Computed values

| compound | symmetry | functional | mean Mn Bader volume [Å3] | mean Pd Bader volume [Å3] | mean Pt Bader volume [Å3] |
|---|---|---|---|---|---|
| MnPd2Pt8 | C2/m, No. 12 | DFT-r2SCAN | 9.3 | 13.9 | 16.1 |